Simulation summary

crystal  case  method  Bader charge of the reacting W atom at the transition state [e]  Bader charge of the reacting C atom at the transition state [e]  Bader charge of the reacting H atom at the transition state [e]
bare W(110)  reaction Mo(cht)(CO)3 → C10H7MoO3* + H* (by C-H scission; Mo(cht)(CO)3 = tricarbonyl(cycloheptatriene)molybdenum) at a full inhibitor layer of bis(dimethylamino)dimethylsilane (bound by SiMe2(NMe2)2 → SiC4H12N* + C2H6N*; 1.3 per nm²), less one molecule per cell,, 1.48 nm² cell  r²SCAN+rVV10  0.35  -0.41  -0.14